Simulation summary

## bilayer with CdI$_{2}$ on top of HfNCl
r²SCAN+rVV10 with HSE06 band edges results
remark: this method failed a lab check: barrier for holes
VBM of HfNCl relative to CdI$_{2}$: -0.827 eV

## bilayer with WSe$_{2}$ on top of HfSSe
r²SCAN+rVV10 with HSE06 band edges results
remark: this method failed a lab check: barrier for holes
VBM of HfSSe relative to WSe$_{2}$: -0.932 eV

## bilayer with ZrSSe on top of HfS$_{2}$
r²SCAN+rVV10 with HSE06 band edges results
remark: this method failed a lab check: barrier for holes
VBM of HfS$_{2}$ relative to ZrSSe: -0.553 eV

## bilayer with HfS$_{3}$ on top of HfSSe
r²SCAN+rVV10 with HSE06 band edges results
remark: this method failed a lab check: barrier for holes
VBM of HfSSe relative to HfS$_{3}$: 0.378 eV